Task: estimate the HSE result for orthorhombic Si$_4$CSn$_3$ [Pmm2] (+2% biaxial strain in the (001) plane).
Answer: density of states within about 0.2 eV of the Fermi energy 0.042 states/eV per atom

Q: What does HSE give for orthorhombic Sr$_4$AuZn$_3$ [Pmm2]?
A: The density of states within about 0.2 eV of the Fermi energy is 0.682 states/eV per atom.

Q: What does GGA-PBEsol give for cubic RuPtP [F$\bar{4}$3m] (+1% biaxial strain in the (110) plane, other dimensions held)?
A: The density of states within about 0.2 eV of the Fermi energy is 0.354 states/eV per atom, the average v$_F$ is 8.231 10⁵ m/s, the E$_{strained}$ − E$_{unstrained}$ is 4.648 meV per atom and the mean in-plane stress σ$_∥$ (positive = tensile) is 5.509 GPa.

Task: estimate the GGA-PBEsol result for tetragonal Pd$_3$Zn$_2$In [P4/mmm] (-1.2% uniaxial strain along [100]).
Answer: density of states within about 0.2 eV of the Fermi energy 0.366 states/eV per atom, E$_{strained}$ − E$_{unstrained}$ -0.144 meV per atom and axial stress under uniaxial loading (tensile positive) 0.088 GPa